Calculated properties

- transition state of the gas-phase protolysis Ti(N(CH3)2)4 + CH3OH → Ti(N(CH3)2)3(CH3O) + HN(CH3)2, S = 0 pathway: ωB97X-D3(BJ) imaginary frequency ν‡ (absolute value) 530 cm-1, Hirshfeld fragment charge (first reactant) -0.01 e